CuCl2(001), reaction Cu* + Cl* + CH3COOH(g) → Cu(CH3COO)* + HCl(g) at a top Cu atom (originally bonded to 4 Cl), 1.67 nm² cell by RPBE//r²SCAN+rVV10 (remark: not checked against measurements; a lower magnetic state may exist; its electronic state is in doubt) => ligand uptake energy (negative = exothermic) 1.09 eV
fluorinated (-111) facet of m-HfO2 carrying 18.3 F per square nanometre, reaction Hf(OCH3)* + F* + CH3OH(g) → Hf(OCH3)2* + HF(g) at a top Hf atom (originally bonded to 6 F; already out on the surface, 6.3 Å from its lattice site), in a rebuilt form of the surface, 1.31 nm² cell by r²SCAN+rVV10 (remark: not checked against measurements; includes a rearrangement of the surface; the surface has many rebuilt forms, and lower ones may exist; the surface is metastable, as it has a lower form) => ligand uptake energy (negative = exothermic) 0.17 eV
GaN(0001):F (3 F per 4 top Ga), reaction GaBr* + F* + HBr(g) → GaBr2* + HF(g) at a top Ga atom (originally bonded to 3 N and 3 F), 1.40 nm² cell by ωB97M-V//r²SCAN+rVV10 (remark: not checked against measurements; a state may be metastable; the polar slab has an unscreened field) => ligand uptake energy (negative = exothermic) -0.59 eV
ZrF4 (β polymorph), (100) surface, reaction Zr(tfac)3* + F* + Htfac(g) → Zr(tfac)4* + HF(g) (tfac = trifluoroacetylacetonate) at a top Zr atom (originally bonded to 6 F), 1.54 nm² cell by HSE06-D3(BJ)//r²SCAN+rVV10 (remark: not checked against measurements; a state may be metastable; crowded by its periodic images) => ligand uptake energy (negative = exothermic) 0.93 eV
(100)-oriented LiF surface, reaction Li* + F* + CH3SH(g) → Li(SCH3)* + HF(g) at a top Li atom (originally bonded to 5 F), 1.18 nm² cell by RPBE//r²SCAN+rVV10 (remark: not checked against measurements) => ligand uptake energy (negative = exothermic) 1.77 eV
fluorinated α-phase Al2O3(0001) with 10.2 F per square nanometre, reaction Al(CH3COO)* + F* + CH3COOH(g) → Al(CH3COO)2* + HF(g) at a top Al atom (originally bonded to 3 F and 3 O), in a rebuilt form of the surface, 1.37 nm² cell by r²SCAN+rVV10 (remark: not checked against measurements; the surface has many rebuilt forms, and lower ones may exist) => ligand uptake energy (negative = exothermic) -0.54 eV
(111)-oriented BaF2 surface, reaction Ba(HCOO)* + F* + HCOOH(g) → Ba(HCOO)2* + HF(g) at a top Ba atom (originally bonded to 7 F), 1.48 nm² cell by ωB97M-V//r²SCAN+rVV10 (remark: not checked against measurements) => ligand uptake energy (negative = exothermic) 0.11 eV
YF3(010) with a single extra YF3 formula unit, reaction Y(hfac)* + F* + Hhfac(g) → Y(hfac)2* + HF(g) at the added Y atom (originally bonded to 6 F), 1.66 nm² cell by ωB97M-V//r²SCAN+rVV10 (remark: not checked against measurements) => ligand uptake energy (negative = exothermic) -0.33 eV
α-AlF3(01-12) at its sixfold site, reaction AlI2* + F* + HI(g) → AlI3* + HF(g) at a top Al atom (originally bonded to 6 F), 1.92 nm² cell by rev-vdW-DF2//r²SCAN+rVV10 (remark: not checked against measurements; a state may be metastable) => ligand uptake energy (negative = exothermic) 1.94 eV
(10-14)-oriented CoCl2 surface, reaction Co(NMe2)* + Cl* + HNMe2(g) → Co(NMe2)2* + HCl(g) at a top Co atom (originally bonded to 5 Cl), 1.49 nm² cell by rev-vdW-DF2//r²SCAN+rVV10 (remark: not checked against measurements; its electronic state is in doubt) => ligand uptake energy (negative = exothermic) 0.65 eV
(111)-oriented CaF2 surface, reaction Ca* + F* + Si(CH3)3(OCH3)(g) → Ca(OCH3)* + SiF(CH3)3(g) at a top Ca atom (originally bonded to 7 F), 1.52 nm² cell by RPBE//r²SCAN+rVV10 (remark: not checked against measurements) => ligand uptake energy (negative = exothermic) 0.28 eV
ZnF2(110) with one added ZnF2 unit, reaction Zn* + F* + CH3OH(g) → Zn(OCH3)* + HF(g) at the added Zn atom (originally bonded to 5 F), 1.65 nm² cell by r²SCAN+rVV10 (remark: not checked against measurements) => ligand uptake energy (negative = exothermic) 0.09 eV
(101) facet of anatase TiO2, fluorinated with 10.3 F per nm², reaction Ti* + F* + HNMe2(g) → Ti(NMe2)* + HF(g) at a top Ti atom (originally bonded to 4 O and 2 F), 1.16 nm² cell by r²SCAN+rVV10 (remark: not checked against measurements) => ligand uptake energy (negative = exothermic) 0.36 eV
fivefold-coordinated site on GaF3(01-12), reaction Ga(acnac)2* + F* + Hacnac(g) → Ga(acnac)3* + HF(g) (acnac = 4-iminopent-2-en-2-olate) at a top Ga atom (originally bonded to 5 F), 2.01 nm² cell by RPBE//r²SCAN+rVV10 (remark: not checked against measurements; a state may be metastable) => ligand uptake energy (negative = exothermic) 0.42 eV
(100) crystal face of the δ form of ZnCl2, reaction Zn* + Cl* + H2O(g) → Zn(OH)* + HCl(g) at a top Zn atom (originally bonded to 4 Cl), 1.82 nm² cell by RPBE//r²SCAN+rVV10 (remark: not checked against measurements) => ligand uptake energy (negative = exothermic) 0.35 eV
bare (110) surface of rutile GeO2, reaction Ge(hfac)2* + Hhfac(g) → Ge(hfac)3* + H* (on O) at a top Ge atom (originally bonded to 5 O), 1.43 nm² cell by ωB97M-V//r²SCAN+rVV10 (remark: not checked against measurements; a state may be metastable; crowded by its periodic images; sensitive to the slab's thickness) => ligand uptake energy (negative = exothermic) -1.21 eV
non-crystalline HfOF2, reaction Hf(acac)* + F* + Sn(acac)2(g) → Hf(acac)2* + SnF(acac)(g) at a top Hf atom (originally bonded to 6 F), 1.39 nm² cell by r²SCAN+rVV10 (remark: not checked against measurements; a state may be metastable; one site of one small amorphous model) => ligand uptake energy (negative = exothermic) -0.57 eV
fivefold-coordinated site on CrF3(01-12), reaction Cr(acac)2* + F* + Sn(acac)2(g) → Cr(acac)3* + SnF(acac)(g) at a top Cr atom (originally bonded to 5 F), 1.27 nm² cell by r²SCAN+rVV10 (remark: not checked against measurements; a state may be metastable; crowded by its periodic images) => ligand uptake energy (negative = exothermic) 1.86 eV
Cr2O3 (01-12) surface, no adsorbates, reaction Cr(CH3COO)* + CH3COOH(g) → Cr(CH3COO)2* + H* (on O) at a top Cr atom (originally bonded to 5 O), 1.32 nm² cell by r²SCAN+rVV10 (remark: not checked against measurements; a state may be metastable) => ligand uptake energy (negative = exothermic) -2.25 eV
β-ZrF4(100) with one extra ZrF4 unit, reaction Zr* + F* + NH3(g) → Zr(NH2)* + HF(g) at the added Zr atom (originally bonded to 6 F), 1.54 nm² cell by r²SCAN+rVV10 (remark: not checked against measurements) => ligand uptake energy (negative = exothermic) 0.76 eV
fluorinated rutile SnO2(110) (9.3 F/nm²), reaction Sn* + F* + CF3COOH(g) → Sn(CF3COO)* + HF(g) at a top Sn atom (originally bonded to 5 O and 1 F), 1.29 nm² cell by RPBE//r²SCAN+rVV10 (remark: not checked against measurements; sensitive to the slab's thickness) => ligand uptake energy (negative = exothermic) 0.54 eV
(110)-oriented CuCl surface, reaction Cu(N2H4)* + N2H4(g) → Cu(N2H4)2* at a top Cu atom (originally bonded to 3 Cl), 1.60 nm² cell by rev-vdW-DF2//r²SCAN+rVV10 (remark: not checked against measurements; the whole slab distorted, so it may not be the real surface) => ligand uptake energy (negative = exothermic) -1.19 eV
MgCl2(10-14), reaction Mg(dmae)* + Cl* + Hdmae(g) → Mg(dmae)2* + HCl(g) (dmae = 2-dimethylaminoethoxide) at a top Mg atom (originally bonded to 5 Cl), 1.56 nm² cell by ωB97M-V//r²SCAN+rVV10 (remark: not checked against measurements) => ligand uptake energy (negative = exothermic) -0.48 eV
(110)-oriented NiF2 surface, reaction Ni* + F* + CH3OH(g) → Ni(OCH3)* + HF(g) at a top Ni atom (originally bonded to 5 F), 1.20 nm² cell by rev-vdW-DF2//r²SCAN+rVV10 (remark: not checked against measurements) => ligand uptake energy (negative = exothermic) -0.23 eV